First-principles data

AlMnMo (I4mm, #107) by GGA-PBEsol → DOS near EF (about ±0.2 eV) 0.460 states/eV per atom, mean carrier speed at the Fermi energy 3.448 10⁵ m/s, Voigt–Reuss–Hill shear modulus 118.8 GPa, Hill-averaged Young's modulus 299.9 GPa, stiffness matrix element C11 376.7 GPa, stiffness matrix element C12 106.8 GPa
MgScZr2 (Pmm2) by optB88-vdW → DOS near EF (about ±0.2 eV) 1.034 states/eV per atom, mean carrier speed at the Fermi energy 2.250 10⁵ m/s
CaPdAuGa2 (I-4m2) by optB88-vdW → DOS near EF (about ±0.2 eV) 0.440 states/eV per atom
Zn2Cu4Ca (I4/mmm, #139) by GGA-PBEsol → DOS near EF (about ±0.2 eV) 0.351 states/eV per atom, Voigt–Reuss–Hill shear modulus 36.42 GPa, Hill-averaged Young's modulus 97.31 GPa, stiffness matrix element C11 146.2 GPa, stiffness matrix element C12 89.67 GPa, stiffness matrix element C13 58.15 GPa
MnInCu2Se4 (I-42m, #121) by GGA-PBEsol → DOS near EF (about ±0.2 eV) 0.308 states/eV per atom, spin polarization near the Fermi level 99.19 %, Voigt–Reuss–Hill shear modulus 15.40 GPa, Hill-averaged Young's modulus 42.85 GPa, stiffness matrix element C11 76.52 GPa, stiffness matrix element C12 62.79 GPa
VTa2C3 (P-3m1, #164) by GGA-PBEsol → DOS near EF (about ±0.2 eV) 0.390 states/eV per atom, Voigt–Reuss–Hill shear modulus 218.8 GPa, Hill-averaged Young's modulus 537.8 GPa, stiffness matrix element C11 611.5 GPa, stiffness matrix element C12 166.3 GPa, stiffness matrix element C13 215.7 GPa
Cu6IrSc (Fm-3m, #225) by HSE → DOS near EF (about ±0.2 eV) 0.269 states/eV per atom
SnHfTe4 (C2/m, #12) by rev-vdW-DF2 (remark: doubtful) → DOS near EF (about ±0.2 eV) 0.518 states/eV per atom
ordered Ta1.5Nb0.5WCu (Pmm2, #25) by GGA-PBEsol → DOS near EF (about ±0.2 eV) 0.849 states/eV per atom, Voigt–Reuss–Hill shear modulus 64.55 GPa, Hill-averaged Young's modulus 176.4 GPa, ν (Hill average) 0.367, vL (polycrystal) 4.523 km s⁻¹, isotropic aggregate VS 2.075 km s⁻¹
NbHf3C4 (Pm-3m, #221) by HSE03 → DOS near EF (about ±0.2 eV) 0.162 states/eV per atom
Nd2PtPdP2 (P-6m2), on the lattice of La2PtPdP2 by mBEEF → DOS near EF (about ±0.2 eV) 1.617 states/eV per atom, spin polarization near the Fermi level 88.09 %, highest spin moment of any atom 3.111 μ_B
IrCrTa2 (P4/mmm, #123) by r²SCAN → DOS near EF (about ±0.2 eV) 0.656 states/eV per atom, mean carrier speed at the Fermi energy 3.950 10⁵ m/s
niobium subcarbide (P-3m1, #164) by optB88-vdW → DOS near EF (about ±0.2 eV) 0.463 states/eV per atom, mean carrier speed at the Fermi energy 2.915 10⁵ m/s
Rh3BaB2 (P6/mmm, #191), biaxially strained by -2% in the (0001) plane by r²SCAN → DOS near EF (about ±0.2 eV) 0.372 states/eV per atom, strain energy per atom 14.47 meV per atom, average in-plane stress (σxx + σyy)/2 (tensile > 0) -8.262 GPa
Ta3Ge2Si4 (C222, #21) by OFR2 → DOS near EF (about ±0.2 eV) 0.353 states/eV per atom
Sc2HfInC (P4/mmm) by TASK → DOS near EF (about ±0.2 eV) 0.358 states/eV per atom